At the HSE06 on r2SCAN geometries level, an O atom (neighbours Zn at 1.86 Å (which has 4 O), Zn at 1.95 Å (4 O), In at 2.05 Å (5 O); 2.39 Å from the defect) at interstitial H (charge 0; as H on metal; nearest metals Zn at 1.8 Å, Ga at 3.1 Å, Zn at 3.2 Å, In at 3.2 Å and In at 3.3 Å) in low-density a-InGaZnO₄ (ρ = 5.24 g/cm³) (remark: a learned potential made the glass; this form is never the stable one in HSE06) shows a spin-up minus spin-down s-electron count in the atomic PAW sphere of 0.007 electrons and a p-orbital spin population in the atom's PAW sphere of 0.132 electrons.
At the r2SCAN meta-GGA level, YNi₄As₂ (P4₂/mnm) (cell and coordinates from the r²SCAN meta-GGA) shows an a-axis ρ₀λ figure of merit in the constant-mean-free-path approximation of 21.5 ×10⁻¹⁶ Ω m², a ρ₀λ product along c (constant mean free path approximation) of 11.7 ×10⁻¹⁶ Ω m² and a resistivity × mean free path (constant MFP, based on direction-averaged conductivity) of 16.8 ×10⁻¹⁶ Ω m².
At the DD-RSH-CAM level, a N-on-O substitution (NO) in polar orthorhombic hafnia (Pca2₁) (lattice site of multiplicity 4 and Wyckoff letter a, bonded to 3 Hf and 1 O, bond lengths averaging 2.21 Å) (remark: this method missed its lab check on levels) shows a luminescence band width at 300 K for capture of an electron by the defect with charge 0 of 0.69 eV.
According to B3LYP-D4/C-PCM with no outer waters, aqueous [Cu(C2H4N4)(OH)(H2O)3]⁺ (square pyramidal, doublet, ligand bound by 1 ring N, protonated at ring N; ligand, in any protonation state: 3-amino-1,2,4-triazole) has a highest ν_harm of 3840 1/cm.
According to DFT-LDA, ZrO₂:(Sr,Ta) in the polar Pca2₁ phase, on 3.12% and 6.25% of cation sites respectively (no applied stress, one SQS realization with cell contents Zr₂₉Ta₂SrO₆₄) (remark: not checked against measurements) has a unit-cell edge length a of 5.219 angstrom, a lattice parameter b of 5.021 angstrom and a lattice constant c of 5.039 angstrom.
At the ωB97X-D3(BJ) level, the gas-phase reaction between SiH₄ and atomic Cl yielding SiH₃ and HCl by abstraction shows a first reactant's reacting Si–H bond length of 1.48 angstrom, a Mayer bond order in reactant 1 of the Si–H bond involved in the reaction of 0.96 and an atomic charge of Si in the first reactant from Hirshfeld population analysis of 0.29 e.
According to r2SCAN meta-GGA, an O vacancy with added 2 F near the interface of amorphous HfO2 on amorphous In3GaZn2O8 (0.5 Å into the amorphous In3GaZn2O8 from interface 2) (remark: one site in one model; the defect moves or rebonds away from this site; a lower structure may be missing; not checked against measurements) has a BE (positive if bound) vs. 2 separate interstitial F 5.4 Å into a-In₃GaZn₂O₈, EF set at the a-In₃GaZn₂O₈ VBM of 0.85 eV, a binding energy of 2 F atoms relative to separate interstitials 5.4 Å into amorphous In₃GaZn₂O₈ (positive if bound), Fermi level in the middle of the amorphous In₃GaZn₂O₈ band gap of 2.46 eV and a BE (positive if bound) vs. 2 separate interstitial F 5.4 Å into a-In₃GaZn₂O₈, EF set at the a-In₃GaZn₂O₈ CBM of 2.46 eV.
At the ωB97M-V without VV10//ωB97X-D3(BJ) level, gaseous TaMe2 (name: dimethyltantalum) shows a molecular dipole moment of 0.01 D.